At the HSE06 on r2SCAN geometries level, an O atom (bonded to 2 Ga and 1 Zn; 2.92 Å from the defect) at an O vacancy (charge +2; the missing O was bonded to 3 Ga; nearest metals Ga at 2.4 Å, Ga at 2.8 Å, Ga at 2.9 Å, Ga at 3.2 Å and Ga at 3.3 Å) in amorphous InGaZnO_x (In/Ga/Zn molar ratio 1/4/1) (remark: such values missed their lab check; a learned potential made the glass; includes a lasting rearrangement of the glass) shows a ¹⁷O quadrupolar coupling constant C_Q of 3.73 MHz.